[vdW-DF-cx] B2 ScSb: calculated energy band gap = 0.00 eV
[DFT (PBEsol)] rhombohedral Cr2AlC (R3m): calculated energy band gap = 0.00 eV [measured: Cr2AlC (MAX phase, P63/mmc): band gap = 0 eV (a metal, no gap)]
[HISS] Pt3SSe3Te2 (Cm), +2% biaxial strain in the (001) plane: calculated energy band gap = 0.00 eV
[HSE06+D3(BJ)] monoclinic VSnSe3Te (Pm), at the lattice parameters of VPtSe3Te: calculated energy band gap = 0.00 eV
[M06-SX] cubic ZrPd2In (Fm-3m): calculated energy band gap = 0.00 eV [measured: band gap = 0 eV (Heusler, a metal, no gap)]
[hybrid DFT (HSE06)] monoclinic Pb6SSe4Te (Cm), P = 4.5 GPa: calculated energy band gap = 0.60 eV
[hybrid DFT (HSE06)] hexagonal LiAgGe2 (P-6m2): calculated energy band gap = 0.00 eV
[TASK] Al7P6Sb (Cm), at 0.5 GPa: calculated energy band gap = 1.27 eV
[hybrid DFT (HSE06)] hexagonal KHF2 (P63/mmc), at the lattice parameters of TlHF2: calculated energy band gap = 8.14 eV
[HSE12] monoclinic C8H18N2Te4 (C2/m), +1.5% biaxial strain in (100), no Poisson relaxation: calculated energy band gap = 1.62 eV
[DFT (PBEsol)] hexagonal BaGeTeO6 (P-6c2): calculated energy band gap = 3.06 eV
[hybrid DFT (HSE06)] CaIn2GeO6 (R3), R3 order with 80% unlike pairs: calculated energy band gap = 3.29 eV
[hybrid DFT (HSE06)] triclinic Pd2Cu13 (P-1), +3% biaxial strain in (001), no Poisson relaxation: calculated energy band gap = 0.00 eV
[optPBE-vdW] cubic LiTiRhSn (F-43m): calculated energy band gap = 1.01 eV
[r²SCAN+rVV10] cubic YReNi4 (F-43m), at the lattice parameters of YMnNi4: calculated energy band gap = 0.00 eV
[DFT-LDA] Cu4ZnCdO8 (F-43m): calculated energy band gap = 0.00 eV